Crystal  Symmetry  Functional  ΔHf [eV per atom]  expt.
V6Ni5Cu4  P42/mnm  r²SCAN  -0.02  -
cubic Cr3AlC  Pm-3m, #221  r²SCAN  -0.02  -
tetragonal Co3SnSi  P4/nmm, #129  r²SCAN  -0.13  -
orthorhombic LiNbVMoB6  Pnma, #62  r²SCAN  -0.57  -
Mg3FeRu3Sb2TeO20  Cmm2  r²SCAN  -1.63  -
Tc5RuSb  P21/m  r²SCAN  0.10  -
monoclinic LaY2GaO6  P21, #4  r²SCAN  -3.33  -
monoclinic CuCo2FeO5  P21, #4  r²SCAN+U  -1.24  -
Na2ZnH2O  Cmc21  r²SCAN  -0.77  -
hexagonal Sc3Rh3P2S  P-62m, #189  r²SCAN  -1.34  -
MoC  P42mc  r²SCAN  -0.14  MoC (phase not stated): formation enthalpy = -2 kcal/mol (298 K)
tetragonal GeBi2Se  I4/mmm, #139  r²SCAN+D4  0.08  -